PBE+D3(BJ) predicts that Au<sub>3</sub>BiCu<sub>2</sub>In<sub>2</sub>Sn [P3m1] (remark: doubtful: the cell and its end members may not have kept one structure) has a ΔH<sub>mix</sub> relative to Au<sub>3</sub>Bi<sub>3</sub>In<sub>2</sub>Sn (P3m1) and Au<sub>3</sub>Cu<sub>3</sub>In<sub>2</sub>Sn (P3m1) of 17.82 meV atom⁻¹.